First-principles data

formula & space group & method & result \\
\hline
AuCa$_{4}$Mg & C2/c, no. 15 & r²SCAN & ρλ figure of merit along the worst transport axis 23.5 ×10⁻¹⁶ Ω m² \\
Ga$_{4}$Nb$_{2}$Zr & I4/mmm, no. 139 & r²SCAN & ρλ figure of merit along the worst transport axis 39.1 ×10⁻¹⁶ Ω m² \\
Hf3NbAl2 & P-3m1 & r²SCAN & ρλ figure of merit along the worst transport axis 20.5 ×10⁻¹⁶ Ω m² \\
FeP$_{6}$Pd & C2/m, no. 12 & r²SCAN & ρλ figure of merit along the worst transport axis 331 ×10⁻¹⁶ Ω m² \\
GaPd$_{4}$Si & Pnma, no. 62 & r²SCAN & ρλ figure of merit along the worst transport axis 20.4 ×10⁻¹⁶ Ω m² \\
MgO$_{6}$Pt$_{2}$Rh & Cmmm, no. 65 & r²SCAN & ρλ figure of merit along the worst transport axis 123 ×10⁻¹⁶ Ω m²; transport spin polarization P$_{t}$ 14 % \\
RuSbSc & Pnma, no. 62 & r²SCAN & ρλ figure of merit along the worst transport axis 101 ×10⁻¹⁶ Ω m² \\
Sr2Pd4GeAs3 & P-4m2 & r²SCAN & ρλ figure of merit along the worst transport axis 20.5 ×10⁻¹⁶ Ω m² \\
CoIr$_{3}$Ni$_{2}$ & C2/m, no. 12 & r²SCAN & ρλ figure of merit along the worst transport axis 7.56 ×10⁻¹⁶ Ω m²; transport spin polarization P$_{t}$ 21 % \\
Ag$_{5}$Ca$_{4}$Mg$_{2}$ & Ibam, no. 72 & r²SCAN & ρλ figure of merit along the worst transport axis 23.8 ×10⁻¹⁶ Ω m² \\
Ga$_{3}$IrLa$_{3}$ & C2/m, no. 12 & r²SCAN & ρλ figure of merit along the worst transport axis 26.2 ×10⁻¹⁶ Ω m² \\
CaPd & Pnma, no. 62 & r²SCAN & ρλ figure of merit along the worst transport axis 41.7 ×10⁻¹⁶ Ω m² \\
Cu$_{2}$PtSc & Pmmn, no. 59 & r²SCAN & ρλ figure of merit along the worst transport axis 16.9 ×10⁻¹⁶ Ω m² \\
Ag3Zn & C2/m & r²SCAN & ρλ figure of merit along the worst transport axis 9.69 ×10⁻¹⁶ Ω m² \\
Rh$_{7}$Si$_{2}$Sr$_{3}$ & R$\bar{3}$m, no. 166 & r²SCAN & ρλ figure of merit along the worst transport axis 22.1 ×10⁻¹⁶ Ω m² \\
HfPd$_{9}$Sn$_{2}$ & P4/mmm, no. 123 & r²SCAN & ρλ figure of merit along the worst transport axis 41.1 ×10⁻¹⁶ Ω m² \\